Simulation summary

r²SCAN predicts that Hf3GaC in Pm-3m, cubic has a ρ_calc of 11.80 g/cm³, a decomposition energy (negative if stable) of 233 meV atom⁻¹, a cohesive energy of 6.45 eV per atom and a density of states at the Fermi level of 0.40 per eV per atom.

r²SCAN predicts that ErWC2 in R-3m has a ρ_calc of 12.77 g/cm³ and a density of states at the Fermi level of 0.419 per eV per atom.

r2SCAN+rVV10 gives Ca35AuN12Te18 in P1 a ρ_calc of 4.17 g/cm³, a decomposition energy (negative if stable) of 37 meV atom⁻¹ and a cohesive energy of 4.31 eV per atom.

optB86b-vdW predicts that RbTlO in C2/m has a ρ_calc of 6.69 g/cm³ and a decomposition energy (negative if stable) of -87 meV atom⁻¹.

r2SCAN+rVV10 predicts that Sc2PTe in R-3m, rhombohedral has a ρ_calc of 4.76 g/cm³, a decomposition energy (negative if stable) of 37 meV atom⁻¹, a cohesive energy of 5.22 eV per atom and a density of states at the Fermi level of 0.44 per eV per atom.

r²SCAN gives BaAg6Ga2 in P4/mmm, tetragonal a ρ_calc of 8.20 g/cm³, a decomposition energy (negative if stable) of 36 meV atom⁻¹, a cohesive energy of 2.93 eV per atom and a density of states at the Fermi level of 0.38 per eV per atom.

r2SCAN+rVV10 gives CsHg5Cl11 in C2/m, monoclinic a ρ_calc of 5.38 g/cm³, a decomposition energy (negative if stable) of -6 meV atom⁻¹ and a cohesive energy of 2.16 eV per atom.

r2SCAN+rVV10 predicts that Zr5Sb3 in Pnma, orthorhombic has a ρ_calc of 7.55 g/cm³, a decomposition energy (negative if stable) of 14 meV atom⁻¹, a cohesive energy of 5.59 eV per atom and a density of states at the Fermi level of 0.57 per eV per atom.

r2SCAN+rVV10 gives Al2Te3 in Cc a ρ_calc of 4.56 g/cm³, a decomposition energy (negative if stable) of -18 meV atom⁻¹ and a cohesive energy of 3.51 eV per atom. Experiment gives Al2Te3 (hexagonal) a density of 4.5 g/cm³ (298 K). Experiment gives Al2Te3 (phase not stated) a cohesive energy of 3.36 eV per atom (heats of formation).

r²SCAN predicts that NbCoRu in Imma, orthorhombic has a ρ_calc of 9.83 g/cm³, a decomposition energy (negative if stable) of 118 meV atom⁻¹, a cohesive energy of 5.91 eV per atom and a density of states at the Fermi level of 0.91 per eV per atom.

r2SCAN+U gives Cu20O8(AsO4)7(PO4) in P1 a ρ_calc of 5.24 g/cm³ and a decomposition energy (negative if stable) of 11 meV atom⁻¹.

r2SCAN+rVV10 predicts that CdIn4As4Se in R3m, rhombohedral has a ρ_calc of 5.60 g/cm³, a decomposition energy (negative if stable) of 8 meV atom⁻¹ and a cohesive energy of 3.11 eV per atom.

vdW-DF3-opt2 predicts that In3Se4 in P-3m1, trigonal has a ρ_calc of 5.36 g/cm³, a decomposition energy (negative if stable) of 69 meV atom⁻¹ and a density of states at the Fermi level of 0.50 per eV per atom.

r²SCAN predicts that Ir6Sn5B2 in P-62m has a ρ_calc of 13.69 g/cm³, a decomposition energy (negative if stable) of -3 meV atom⁻¹, a cohesive energy of 5.80 eV per atom and a density of states at the Fermi level of 0.19 per eV per atom.

r²SCAN predicts that Na2Zn3 in Immm, orthorhombic has a ρ_calc of 3.76 g/cm³, a decomposition energy (negative if stable) of 47 meV atom⁻¹, a cohesive energy of 1.34 eV per atom and a density of states at the Fermi level of 0.29 per eV per atom.

r2SCAN+rVV10 gives HgGeSe in P2_1/m, monoclinic a ρ_calc of 8.02 g/cm³, a decomposition energy (negative if stable) of 70 meV atom⁻¹, a cohesive energy of 2.60 eV per atom and a density of states at the Fermi level of 0.09 per eV per atom.

r²SCAN gives LaAuGe in P6_3mc, hexagonal a ρ_calc of 9.45 g/cm³, a decomposition energy (negative if stable) of -44 meV atom⁻¹, a cohesive energy of 4.72 eV per atom and a density of states at the Fermi level of 0.20 per eV per atom.

GGA-PBEsol gives La3Pd4Zn4 in Immm a ρ_calc of 8.42 g/cm³, a decomposition energy (negative if stable) of -1 meV atom⁻¹ and a density of states at the Fermi level of 0.52 per eV per atom.

r2SCAN+rVV10 predicts that β-SnS has a ρ_calc of 5.25 g/cm³, a decomposition energy (negative if stable) of 23 meV atom⁻¹ and a cohesive energy of 3.77 eV per atom. Experiment gives SnS (Pnma) a density of 5.08 g/cm³ (288 to 298 K) and a cohesive energy of 682 kJ/mol (heats of formation).

r2SCAN+rVV10 gives K2Cu5Te5 in Cmcm a ρ_calc of 5.70 g/cm³, a decomposition energy (negative if stable) of -2 meV atom⁻¹, a cohesive energy of 3.34 eV per atom and a density of states at the Fermi level of 0.19 per eV per atom.

r²SCAN gives Dy2Cu2Sn in P4/mbm, tetragonal a ρ_calc of 9.18 g/cm³, a decomposition energy (negative if stable) of 31 meV atom⁻¹ and a density of states at the Fermi level of 0.46 per eV per atom.

GGA-PBEsol gives Pt2HfSi in Cmcm, orthorhombic a ρ_calc of 15.79 g/cm³, a decomposition energy (negative if stable) of 11 meV atom⁻¹ and a density of states at the Fermi level of 0.37 per eV per atom.

r2SCAN+rVV10 gives Ag16PdSn7Se16S8 in P1, triclinic a ρ_calc of 5.71 g/cm³, a decomposition energy (negative if stable) of 68 meV atom⁻¹ and a cohesive energy of 3.30 eV per atom.

r²SCAN predicts that ScHf7O16 in Fm-3m, cubic has a ρ_calc of 9.93 g/cm³, a decomposition energy (negative if stable) of 116 meV atom⁻¹, a cohesive energy of 7.53 eV per atom and a density of states at the Fermi level of 0.22 per eV per atom.

r2SCAN+rVV10 gives Cu6MnWSe8 in F-43m a ρ_calc of 6.13 g/cm³, a decomposition energy (negative if stable) of 13 meV atom⁻¹, a cohesive energy of 4.00 eV per atom and a density of states at the Fermi level of 0.12 per eV per atom.

HSE gives SrPr7Ni8Bi8 in F-43m, cubic a ρ_calc of 9.10 g/cm³ and a decomposition energy (negative if stable) of 38 meV atom⁻¹.

r2SCAN+U gives Fe13Ti7O30 in P1, triclinic a ρ_calc of 4.90 g/cm³ and a decomposition energy (negative if stable) of 28 meV atom⁻¹.

r²SCAN predicts that Zn4BeS5 in I-4m2, tetragonal has a ρ_calc of 3.87 g/cm³, a decomposition energy (negative if stable) of 21 meV atom⁻¹ and a cohesive energy of 3.44 eV per atom.

r²SCAN predicts that Ni15PdAl4 in P4/mmm, tetragonal has a ρ_calc of 8.17 g/cm³, a decomposition energy (negative if stable) of 39 meV atom⁻¹, a cohesive energy of 4.73 eV per atom and a density of states at the Fermi level of 0.63 per eV per atom.

r2SCAN+rVV10 predicts that Na3Mg4Sn4 in Immm has a ρ_calc of 3.64 g/cm³, a decomposition energy (negative if stable) of 49 meV atom⁻¹, a cohesive energy of 2.45 eV per atom and a density of states at the Fermi level of 0.41 per eV per atom.

r2SCAN+rVV10 predicts that Pb4Sn11MoTe16 in I4/mmm has a ρ_calc of 6.96 g/cm³ and a cohesive energy of 3.27 eV per atom.

r²SCAN gives Lu16Bi15IrO48 in R3, rhombohedral a ρ_calc of 9.55 g/cm³, a decomposition energy (negative if stable) of 65 meV atom⁻¹ and a cohesive energy of 5.58 eV per atom.